First-principles data

We ran LDA on the PdNiGeSi(100) surface in Pmn2_1 (thickness t = 3.4 Å) (remark: doubtful: it includes the strain energy of another functional's geometry) and found that its surface formation energy is 1.70 J/m^2. When the MgSb2(010) surface in P2_1/m (thickness t = 10.1 Å) is calculated with PBE, the surface formation energy is 0.39 J/m^2. We ran r2SCAN+rVV10 on the NiAgIn3(11-20) surface in P3m1 (thickness t = 7.0 Å) (remark: doubtful: it includes the strain energy of another functional's geometry) and found that its surface formation energy is 0.95 J/m^2. When the PtCrSb2(10-10) surface in P-3m1 (thickness t = 14.3 Å) is calculated with PBE (remark: doubtful: it includes the strain energy of another functional's geometry), the surface formation energy is 0.64 J/m^2. When the (11-20) surface of CuPt-ordered InAlP2 in R3m (6.1 Å film) is calculated with MACE-MPA-0+D3(BJ) (machine-learned potential), the surface formation energy is 0.91 J/m^2. When the (001) surface of Ru2Rh in C2/c (4.2 Å film) is calculated with PBEsol (remark: doubtful: it includes the strain energy of another functional's geometry), the surface formation energy is 2.75 J/m^2. When the CdHgSSe(11-20) surface in P3m1 (thickness t = 4.3 Å) is calculated with PBE, the surface formation energy is 0.15 J/m^2. When the TlBiSeTe(11-20) surface in R3m (thickness t = 4.4 Å) is calculated with PET-OMat-S (machine-learned potential), the surface formation energy is 0.17 J/m^2. When the InY2AlN4(11-20) surface in P3m1 (thickness t = 9.0 Å) is calculated with PBEsol, the surface formation energy is 1.02 J/m^2. We ran PET-MAD-S 1.6 (machine-learned potential) on the Sc2InY2N5(010) surface in Immm (thickness t = 9.3 Å) and found that its surface formation energy is 1.15 J/m^2. We ran PBEsol on the LiFeSSe(11-20) surface in P3m1 (thickness t = 5.3 Å) (remark: doubtful: it includes the strain energy of another functional's geometry) and found that its surface formation energy is 0.23 J/m^2. We ran LDA on the wurtzite aluminium nitride(10-10) surface (thickness t = 10.8 Å) and found that its surface formation energy is 2.49 J/m^2. When the ScAlN2(11-20) surface in P3m1 (thickness t = 8.3 Å) is calculated with SevenNet-0 (machine-learned potential), the surface formation energy is 1.21 J/m^2. We ran CHGNet 0.3.0+D3(BJ) (machine-learned potential) on the LiAgCl2(11-20) surface in R3m (thickness t = 6.0 Å) and found that its surface formation energy is 0.26 J/m^2. We ran PBEsol on the PtAu(11-20) surface in P-6m2 (thickness t = 9.7 Å) and found that its surface formation energy is 1.66 J/m^2. We ran PBEsol on the (110) surface of SrCaPCl in P4/mmm (12.1 Å film) and found that its surface formation energy is 0.34 J/m^2.